SG4 predicts that Ir2RhTa3Zr6 in Cmmm (+2.25% biaxial strain in the (100) plane, other dimensions held) has a density of states within about 0.4 eV of the Fermi level of 0.927 states/eV per atom, an energy relative to the unstrained cell of 20.12 meV/atom and a mean in-plane stress, positive in tension of 7.460 GPa.
DFT (PBEsol) gives AlS4W in Cmmm a density of states within about 0.4 eV of the Fermi level of 0.530 states/eV per atom and a highest zone-centre vibration of the computed cell of 465.4 cm⁻¹.
r2SCAN+D3(BJ) gives VNb5N6 in P-62m a density of states within about 0.4 eV of the Fermi level of 0.219 states/eV per atom.
hybrid DFT (HSE06) predicts that Al2CMn2Y in P4/mmm (remark: doubtful: the cell isn't fully relaxed) has a density of states within about 0.4 eV of the Fermi level of 0.272 states/eV per atom, a spin polarisation near the Fermi level of 11.81 % and a largest spin moment on one atom of 2.934 μB.
DFT (LDA) predicts that L11 AgPd has a density of states within about 0.4 eV of the Fermi level of 0.863 states/eV per atom and a highest zone-centre vibration of the computed cell of 196.4 cm⁻¹.
rVV10 predicts that Mg2Ta2IBr7 in Cm has a density of states within about 0.4 eV of the Fermi level of 0.401 states/eV per atom.
DFT (LDA) gives LaMnP2Ru in I-4m2 a density of states within about 0.4 eV of the Fermi level of 0.631 states/eV per atom.
rVV10 predicts that V3MoS5Se3 in P3m1 (on the lattice of W3MoS5Se3) has a density of states within about 0.4 eV of the Fermi level of 0.335 states/eV per atom, a spin polarisation near the Fermi level of -34.53 % and a largest spin moment on one atom of 0.818 μB.